[r2SCAN+rVV10] K4BaBr6 [#63]: valence-band separation Ev1 − Ev2 = 0.00 eV
[r2SCAN] Lu2TiO5 [#63]: valence-band separation Ev1 − Ev2 = 0.29 eV
[r2SCAN+rVV10] Rb2LaDyS4 [#10]: valence-band separation Ev1 − Ev2 = 0.00 eV
[r2SCAN] GaSbO4 [#14]: valence-band separation Ev1 − Ev2 = 0.48 eV
[r2SCAN] Ra3Y2MoO9 [#164]: valence-band separation Ev1 − Ev2 = 0.00 eV
[r2SCAN+rVV10] ErOCl [#166]: valence-band separation Ev1 − Ev2 = 0.30 eV
[r2SCAN] ErWB4 [Pbam]: valence-band separation Ev1 − Ev2 = 0.00 eV
[r2SCAN] K2ThW3O12 [#166]: valence-band separation Ev1 − Ev2 = 0.01 eV
[r2SCAN] BaTi4O9 [Pmmn]: valence-band separation Ev1 − Ev2 = 0.00 eV
[r2SCAN] HfTiO4 [Cmmm]: valence-band separation Ev1 − Ev2 = 0.41 eV
[r2SCAN] PbPd(BO3)2 [R-3]: valence-band separation Ev1 − Ev2 = 0.44 eV
[r2SCAN+rVV10] C16H18O3 [#4]: valence-band separation Ev1 − Ev2 = 0.00 eV
[r2SCAN+rVV10] ordered Sr0.75Ca0.25Po [#65]: valence-band separation Ev1 − Ev2 = 0.00 eV
[r2SCAN] fresnoite-type Ba2TiGe2O8 [#100]: valence-band separation Ev1 − Ev2 = 0.00 eV
[r2SCAN+rVV10] C6H4N2O7U [#19]: valence-band separation Ev1 − Ev2 = 0.00 eV
[r2SCAN+rVV10] KAs [#19]: valence-band separation Ev1 − Ev2 = 0.02 eV